[r2SCAN+U] FeO₆Sr₂Ta (space group No. 14), T = 600 K: κ_ph = 2.0 W/mK, lattice thermal conductivity κ_pure of isotopically pure material = 2.0 W/mK, phonon thermal conductivity for a grain size of 100 nm = 2.0 W/mK, lattice contribution to the thermal diffusivity = 0.66 mm²/s, C_V/V = 3.11 MJ/(m³ K), heat-capacity-weighted mean anharmonic linewidth relative to frequency (%) = 7.5
[DFT (r2SCAN)] ErO₆RuSr₂ (space group No. 14), T = 300 K: a-axis lattice thermal conductivity = 3.2 W/mK, b-axis lattice thermal conductivity = 3.3 W/mK, c-axis lattice thermal conductivity = 3.4 W/mK
[DFT (r2SCAN)] Er₂O₄SSi (space group No. 64), T = 600 K: κ_ph = 1.9 W/mK, lattice thermal conductivity κ_pure of isotopically pure material = 1.9 W/mK, phonon thermal conductivity for a grain size of 100 nm = 1.6 W/mK, lattice contribution to the thermal diffusivity = 0.70 mm²/s, C_V/V = 2.72 MJ/(m³ K), heat-capacity-weighted mean anharmonic linewidth relative to frequency (%) = 4.8
[DFT (r2SCAN)] Tm2OS2 (space group P21/c), at 600 K: κ_ph = 2.0 W/mK, lattice thermal conductivity κ_pure of isotopically pure material = 2.0 W/mK, phonon thermal conductivity for a grain size of 100 nm = 1.6 W/mK, lattice contribution to the thermal diffusivity = 0.91 mm²/s, C_V/V = 2.18 MJ/(m³ K), heat-capacity-weighted mean anharmonic linewidth relative to frequency (%) = 3.5
[DFT (r2SCAN)] AcHS (space group No. 194), T = 600 K: κ_ph = 3.7 W/mK, lattice thermal conductivity κ_pure of isotopically pure material = 3.7 W/mK, phonon thermal conductivity for a grain size of 100 nm = 2.7 W/mK, lattice contribution to the thermal diffusivity = 2.0 mm²/s, C_V/V = 1.80 MJ/(m³ K), heat-capacity-weighted mean anharmonic linewidth relative to frequency (%) = 3.5
[DFT (r2SCAN)] Au₄CdK₂S₄ (space group No. 72), T = 300 K: κ_ph = 0.45 W/mK, lattice thermal conductivity κ_pure of isotopically pure material = 0.45 W/mK, phonon thermal conductivity for a grain size of 100 nm = 0.39 W/mK, lattice contribution to the thermal diffusivity = 0.29 mm²/s, C_V/V = 1.55 MJ/(m³ K), heat-capacity-weighted mean anharmonic linewidth relative to frequency (%) = 4.7
[DFT (r2SCAN)] GdCuO2 (space group R-3m), at 300 K: κ_ph = 17 W/mK, lattice thermal conductivity κ_pure of isotopically pure material = 17 W/mK, phonon thermal conductivity for a grain size of 100 nm = 7.6 W/mK, lattice contribution to the thermal diffusivity = 7.9 mm²/s, C_V/V = 2.14 MJ/(m³ K), heat-capacity-weighted mean anharmonic linewidth relative to frequency (%) = 2.5
[r2SCAN+U] NbV2O6 (space group P1), at 300 K: a-axis lattice thermal conductivity = 9.6 W/mK, b-axis lattice thermal conductivity = 8.3 W/mK, c-axis lattice thermal conductivity = 9.1 W/mK
[r2SCAN+U] rhodonite (MnO₃Si), T = 300 K: a-axis lattice thermal conductivity = 2.0 W/mK, b-axis lattice thermal conductivity = 1.9 W/mK, c-axis lattice thermal conductivity = 2.0 W/mK
[r2SCAN+rVV10] Cl₄Ta (space group No. 12), T = 600 K: κ_ph = 1.5 W/mK, lattice thermal conductivity κ_pure of isotopically pure material = 1.5 W/mK, phonon thermal conductivity for a grain size of 100 nm = 1.3 W/mK, lattice contribution to the thermal diffusivity = 0.88 mm²/s, C_V/V = 1.67 MJ/(m³ K), heat-capacity-weighted mean anharmonic linewidth relative to frequency (%) = 4.9
[DFT (r2SCAN)] brownmillerite In₂O₅Sr₂, T = 300 K: κ_ph = 2.5 W/mK, lattice thermal conductivity κ_pure of isotopically pure material = 2.5 W/mK, phonon thermal conductivity for a grain size of 100 nm = 1.9 W/mK, lattice contribution to the thermal diffusivity = 1.1 mm²/s, C_V/V = 2.24 MJ/(m³ K), heat-capacity-weighted mean anharmonic linewidth relative to frequency (%) = 4.0
[r2SCAN+U] Sr3Fe2O4Cl2 (space group I4/mmm), at 600 K: κ_ph = 1.8 W/mK, lattice thermal conductivity κ_pure of isotopically pure material = 1.8 W/mK, phonon thermal conductivity for a grain size of 100 nm = 1.7 W/mK, lattice contribution to the thermal diffusivity = 0.77 mm²/s, C_V/V = 2.40 MJ/(m³ K), heat-capacity-weighted mean anharmonic linewidth relative to frequency (%) = 7.1